1. an O vacancy with 2 N in place of 2 O beside it near the interface of amorphous La2O3 on amorphous SiO2, 0.5 Å into the amorphous La2O3 from interface 1: HISS (remark: one site in one model; the same calculation in HSE06 missed its lab check) E_t − E_v (0/-1), a-La₂O₃ 4.07 eV, E_t − E_v (-1/-2), a-La₂O₃ 4.32 eV